DFT results

Al₂Ga₂PtIr₃Zr₄ [Imm2, #44]; GGA-PBEsol; formation energy: -0.84 eV/atom
ordered Sr₀.₅Ca₀.₅AsP₂ [P1, #1]; GGA-PBEsol; formation energy: -0.60 eV/atom
Ta₄ZrC₃ [P6₃/mmc, #194]; HSE (remark: doubtful: it includes the strain energy of another functional's geometry); formation energy: -0.63 eV/atom
mullite-type Fe₄Bi₂O₉; r²SCAN (remark: not the ground state); formation energy: -1.48 eV/atom
PtTaS₂Se₂ [Cm, #8]; rev-vdW-DF2 (remark: doubtful: it includes the strain energy of another functional's geometry); formation energy: -0.64 eV/atom
ordered Li₀.₅Na₀.₅PbCl₃ [R3, #146]; LAK (remark: doubtful: it includes the strain energy of another functional's geometry); formation energy: -1.78 eV/atom
Pb₇SnIr₂ [Cm, #8]; PET-MAD-S 1.6 (machine-learned potential); formation energy: 0.00 eV/atom
Ba2SbSnP [P21/m]; GGA-PBEsol (remark: doubtful: it relaxed to a cell whose proportions differ from the given one's by over 8%); formation energy: -0.83 eV/atom
YAcCs₂Te₄ [Imm2, #44]; r²SCAN; formation energy: -1.72 eV/atom
CdZn2S3 [R3m]; PET-OMAD-S (machine-learned potential); formation energy: -0.74 eV/atom
AuKS₃ [C2/c, #15]; PET-OMat-S (machine-learned potential); formation energy: -0.46 eV/atom
PtZr₅ [Cmmm, #65]; MS-B86bl (remark: doubtful: it includes the strain energy of another functional's geometry); formation energy: -0.34 eV/atom